Calculated properties

[r2SCAN molecular dynamics] α-quartz SiO2(0001) with 9.7 geminal silanols per nm², after 9.7 exchanges per nm² of OH for Cl, one impact of a neutral 50 eV Ar atom, incident along the normal, on a line that passes 1.93 Å from Cl 0.7 Å above the top and 0.54 Å from O 1.4 Å below the top, slab at 0 K, at the moment of the greatest force on the projectile (remark: the slab is thin for this impact; one trajectory, not a mean): vertical distance of the projectile below the host's top atom (negative above it) = 0.41 Å
[r2SCAN molecular dynamics] clean Si(100)-p(2×2) (buckled dimers) + 10.2 Cl/nm², one impact of a neutral 35 eV Ar atom, normal-incidence trajectory, lateral offset 1.55 Å from Cl (0.7 Å below top) and 1.81 Å from Cl (1.9 Å below top), T = 0 K, depths from the top host atom (positive into the slab) (remark: one trajectory, not a mean): projectile depth position (t = 33.6 fs) = 1.15 Å, projectile depth position (t = 36.3 fs) = 1.38 Å, projectile depth position (t = 79.3 fs) = 3.95 Å, projectile depth position (t = 270.3 fs) = 3.23 Å, projectile depth position (t = 495.3 fs) = 0.70 Å, projectile depth position (t = 648.3 fs) = -2.40 Å